{"formula": "rhombohedral SnSbSe₃", "sg": "No. 160", "xc": "r2SCAN+rVV10", "lattice strain on going from bulk to free-standing monolayer [%]": -0.6, "basal spacing of the crystal [angstrom]": 9.58, "closest interlayer contact distance [angstrom]": 3.58}
{"formula": "triclinic TaMo₄S₁₀ (tantalum molybdenum sulfide)", "sg": "No. 1", "xc": "r2SCAN+rVV10", "lattice strain on going from bulk to free-standing monolayer [%]": 0.0, "basal spacing of the crystal [angstrom]": 6.05, "closest interlayer contact distance [angstrom]": 3.48}
{"formula": "trigonal InGeAsS", "sg": "No. 156", "xc": "r2SCAN+rVV10", "lattice strain on going from bulk to free-standing monolayer [%]": -0.4, "basal spacing of the crystal [angstrom]": 7.98, "closest interlayer contact distance [angstrom]": 3.76}
{"formula": "rhombohedral SrCaIrAl intermetallic", "sg": "No. 160", "xc": "r2SCAN+rVV10", "lattice strain on going from bulk to free-standing monolayer [%]": 1.3, "basal spacing of the crystal [angstrom]": 7.82, "closest interlayer contact distance [angstrom]": 4.44}
{"formula": "rhombohedral BaCaN (barium calcium nitride)", "sg": "No. 160", "xc": "r2SCAN+rVV10", "lattice strain on going from bulk to free-standing monolayer [%]": -0.3, "basal spacing of the crystal [angstrom]": 7.01, "closest interlayer contact distance [angstrom]": 4.77}
{"formula": "trigonal RhSF", "sg": "No. 156", "xc": "r2SCAN+rVV10", "lattice strain on going from bulk to free-standing monolayer [%]": 0.0, "basal spacing of the crystal [angstrom]": 4.82, "closest interlayer contact distance [angstrom]": 3.08}
{"formula": "tetragonal TiBi intermetallic", "sg": "No. 129", "xc": "r2SCAN+rVV10", "lattice strain on going from bulk to free-standing monolayer [%]": 0.0, "basal spacing of the crystal [angstrom]": 7.80, "closest interlayer contact distance [angstrom]": 4.12}
{"formula": "rhombohedral Sn₃Ge₂Te₆", "sg": "No. 166", "xc": "r2SCAN+rVV10", "lattice strain on going from bulk to free-standing monolayer [%]": -0.7, "basal spacing of the crystal [angstrom]": 21.17, "closest interlayer contact distance [angstrom]": 3.82}
{"formula": "Sr2PdGe", "sg": "R3m", "xc": "r2SCAN+rVV10", "lattice strain on going from bulk to free-standing monolayer [%]": 1.9, "basal spacing of the crystal [angstrom]": 8.07, "closest interlayer contact distance [angstrom]": 4.83}
{"formula": "tetragonal Ag₂AuS₂ (silver gold sulfide)", "sg": "No. 139", "xc": "r2SCAN+rVV10", "lattice strain on going from bulk to free-standing monolayer [%]": -0.4, "basal spacing of the crystal [angstrom]": 7.69, "closest interlayer contact distance [angstrom]": 3.09}
{"formula": "rhombohedral CuAsBr", "sg": "No. 166", "xc": "r2SCAN+rVV10", "lattice strain on going from bulk to free-standing monolayer [%]": -0.4, "basal spacing of the crystal [angstrom]": 11.06, "closest interlayer contact distance [angstrom]": 3.82}
{"formula": "trigonal VBrCl", "sg": "No. 156", "xc": "r2SCAN+U+rVV10", "lattice strain on going from bulk to free-standing monolayer [%]": 0.0, "basal spacing of the crystal [angstrom]": 6.00, "closest interlayer contact distance [angstrom]": 3.75}
{"formula": "rhombohedral Ba₈Rh₃Ag intermetallic", "sg": "No. 166", "xc": "r2SCAN+rVV10", "lattice strain on going from bulk to free-standing monolayer [%]": -0.5, "basal spacing of the crystal [angstrom]": 7.07, "closest interlayer contact distance [angstrom]": 4.54}
{"formula": "monoclinic Ta₂IrS₆ (tantalum iridium sulfide)", "sg": "No. 12", "xc": "r2SCAN+rVV10", "lattice strain on going from bulk to free-standing monolayer [%]": 0.0, "basal spacing of the crystal [angstrom]": 6.05, "closest interlayer contact distance [angstrom]": 3.55}
{"formula": "trigonal In₂Mg₂Se₄S", "sg": "No. 164", "xc": "r2SCAN+rVV10", "lattice strain on going from bulk to free-standing monolayer [%]": 0.0, "basal spacing of the crystal [angstrom]": 16.32, "closest interlayer contact distance [angstrom]": 3.91}